Simulation summary

formula, case, functional, remark, result
amorphous SiO2 with 4.1 OH per nm², "H2O adsorbed on a full inhibitor layer of butyltrihydroxysilane (bound by Si(nBu)(OH)3 + H* → SiC4H11O2* + H2O; 2.8 per nm²), 1.45 nm² cell", r2SCAN+rVV10, one patch of a glass that a learned potential made; the slab has a lower form, "change in the cell's dipole moment on adsorption (positive if its positive end points outward) -0.12 e Å; zero-point correction to the adsorption energy 0.10 eV; harmonic entropy of adsorption (250 °C, 1 bar) -144 J/(mol K)"
bare c-TaN(100) (distorted), "(benzene)(1,3-cyclohexadiene)ruthenium adsorbed, 1.54 nm² cell", r2SCAN+rVV10, a structure isn't fully relaxed; crowded by its periodic images; the adsorbed molecule has a nearly broken bond; the ideal slab's distortion is peculiar to this cell, "change in the cell's dipole moment on adsorption (positive if its positive end points outward) 0.02 e Å; change in work function on adsorption -0.09 eV; zero-point correction to the adsorption energy -0.12 eV; harmonic entropy of adsorption (250 °C, 1 bar) -233 J/(mol K)"
a-HfO2 with 6.7 F/nm², "bis(cyclopentadienyl)ruthenium adsorbed, 1.19 nm² cell", r2SCAN+rVV10, one patch of a glass that a learned potential made; the slab has a lower form, "change in the cell's dipole moment on adsorption (positive if its positive end points outward) 0.62 e Å; zero-point correction to the adsorption energy 0.04 eV; harmonic entropy of adsorption (250 °C, 1 bar) -168 J/(mol K)"
bare Cu(111), "H2 adsorbed on a full inhibitor layer of 1,3-dimethylimidazol-2-ylidene (bound by IMe → C5H7N2* + ½ H2; 3.4 per nm²), 1.48 nm² cell", r2SCAN+rVV10, -, "change in the cell's dipole moment on adsorption (positive if its positive end points outward) -0.01 e Å; change in work function on adsorption 0.02 eV; zero-point correction to the adsorption energy 0.04 eV; harmonic entropy of adsorption (250 °C, 1 bar) -63 J/(mol K)"
β-Si3N4(0001) with 6.0 Si-H and 6.0 NH per nm², "bis(cyclopentadienyl)ruthenium adsorbed, 1.50 nm² cell", r2SCAN+rVV10, -, "change in the cell's dipole moment on adsorption (positive if its positive end points outward) 0.16 e Å; zero-point correction to the adsorption energy 0.03 eV; harmonic entropy of adsorption (250 °C, 1 bar) -166 J/(mol K)"
bare Ru(0001), "imidazole adsorbed, 1.01 nm² cell", r2SCAN+rVV10, -, "change in the cell's dipole moment on adsorption (positive if its positive end points outward) 0.59 e Å; change in work function on adsorption -1.07 eV; zero-point correction to the adsorption energy -0.02 eV; harmonic entropy of adsorption (250 °C, 1 bar) -199 J/(mol K)"
"MoO2(acac)2-exposed amorphous TiO2 (4.1 OH·nm⁻²) carrying O-MoO2(acac)* from reaction with O-H*, with Hacac released", "H2 adsorbed, 1.46 nm² cell", r2SCAN+rVV10, one patch of a glass that a learned potential made; the precursor's own reaction is doubtful, "change in the cell's dipole moment on adsorption (positive if its positive end points outward) 0.03 e Å; zero-point correction to the adsorption energy 0.08 eV; harmonic entropy of adsorption (250 °C, 1 bar) -88 J/(mol K)"
"amorphous Si2N2O substrate exposing 1.7 NH2, 3.4 OH and 3.4 NH sites per square nanometer", "methoxo(methyl)bis(methylcyclopentadienyl)hafnium adsorbed, 1.18 nm² cell", r2SCAN+rVV10, one patch of a glass that a learned potential made; the slab has a lower form, "change in the cell's dipole moment on adsorption (positive if its positive end points outward) -0.05 e Å; zero-point correction to the adsorption energy 0.04 eV; harmonic entropy of adsorption (250 °C, 1 bar) -210 J/(mol K)"
bare TiN(100), "bis(cyclopentadienyl)nickel adsorbed, 1.16 nm² cell", r2SCAN+rVV10, the adsorbed molecule has a nearly broken bond, "change in the cell's dipole moment on adsorption (positive if its positive end points outward) -0.63 e Å; change in work function on adsorption 0.95 eV; zero-point correction to the adsorption energy -0.05 eV; harmonic entropy of adsorption (250 °C, 1 bar) -170 J/(mol K)"
"disordered RuO2 layer on Ru(0001), with 3.8 OH per nm² (a model of ruthenium's native oxide), carrying the product of O-H* + RuO4 → O-RuO3(OH)*", "H2 adsorbed, 1.57 nm² cell", r2SCAN+rVV10, one patch of a glass that a learned potential made; the reference surface relaxed to a lower form, "change in the cell's dipole moment on adsorption (positive if its positive end points outward) -0.03 e Å; change in work function on adsorption 0.04 eV; zero-point correction to the adsorption energy 0.13 eV; harmonic entropy of adsorption (250 °C, 1 bar) -116 J/(mol K)"
amorphous Ta2O5 with 4.7 OH·nm⁻² following the surface reaction O-H* + Ru(dmpd)2 → O-Ru(dmpd)* + Hdmpd, "H2 adsorbed, 1.27 nm² cell", r2SCAN+rVV10, one patch of a glass that a learned potential made; the precursor's own reaction is doubtful; the reference surface relaxed to a lower form; the slab has a lower form, "change in the cell's dipole moment on adsorption (positive if its positive end points outward) 0.03 e Å; zero-point correction to the adsorption energy 0.17 eV; harmonic entropy of adsorption (250 °C, 1 bar) -127 J/(mol K)"
"GaN(0001), with OH on three in four of the top Ga atoms and H2O on the rest", "RuO4 adsorbed, 1.05 nm² cell", r2SCAN+rVV10, the polar slab has an unscreened field; the slab has a lower form, "change in the cell's dipole moment on adsorption (positive if its positive end points outward) -0.07 e Å; zero-point correction to the adsorption energy 0.02 eV; harmonic entropy of adsorption (250 °C, 1 bar) -142 J/(mol K)"